DFT results

Q: What does r2SCAN+rVV10 give for Sr₅NiBi₂ (Pbam, orthorhombic)?
A: The average volume per atom is 35.1 Å³/atom.

Q: What does r2SCAN+rVV10 give for Sr₂YS₃ (P6₃/mmc, hexagonal)?
A: The average volume per atom is 24.8 Å³/atom.

Task: estimate the r²SCAN result for tialite (dialuminium titanium pentaoxide).
Answer: average volume per atom 10.1 Å³/atom

Task: estimate the r2SCAN+rVV10 result for Nb₄Mo₁₀P₇S₁₄ (P321, trigonal).
Answer: average volume per atom 17.4 Å³/atom

Task: estimate the r2SCAN+rVV10 result for B3ON2F (P21/c).
Answer: average volume per atom 9.8 Å³/atom

Q: What does r²SCAN give for LuNpS₂ (R3̄m, rhombohedral)?
A: The average volume per atom is 21.0 Å³/atom.

Task: estimate the r²SCAN result for RaMgSi (P4/nmm, tetragonal).
Answer: average volume per atom 30.0 Å³/atom

Task: estimate the r²SCAN result for Ca₂BCN (Cmcm, orthorhombic).
Answer: average volume per atom 14.5 Å³/atom

Q: What does r²SCAN give for Sr₂CeOsO₆ (P2₁/c, monoclinic)?
A: The average volume per atom is 14.2 Å³/atom.

Task: estimate the r²SCAN result for manganese aluminum (MnAl) (Pmma, orthorhombic).
Answer: average volume per atom 14.1 Å³/atom

Task: estimate the r²SCAN result for Y7AlTcSi7O28 (P1).
Answer: average volume per atom 12.6 Å³/atom

Task: estimate the r²SCAN result for GaAl2P3 (Cmc21).
Answer: average volume per atom 20.5 Å³/atom

Task: estimate the r²SCAN result for IrPd₂Al₂Bi (P4/nmm, tetragonal).
Answer: average volume per atom 17.2 Å³/atom

Task: estimate the r²SCAN result for Ni2VPb (Cmmm).
Answer: average volume per atom 16.6 Å³/atom

Q: What does r²SCAN give for NaLa3SiSe3 (I4132)?
A: The average volume per atom is 29.3 Å³/atom.

Q: What does r²SCAN give for RhPt₃P₈ (R3̄, rhombohedral)?
A: The average volume per atom is 15.5 Å³/atom.